Ruddlesden-Popper Sr3Ti2O7 with 4 Ba for Sr in 2 formula units, lowest arrangement found, stress-free, space group Fmm2
functional: r2SCAN+rVV10
remark: not checked against measurements
average length of the bonds to barium: 2.783 angstrom
d_min of Ba bonds: 2.758 angstrom
ECN of Ba: 9
max. Ba displacement from ideal site: 0.04 angstrom
average length of the bonds to strontium: 2.765 angstrom
d_min of Sr bonds: 2.719 angstrom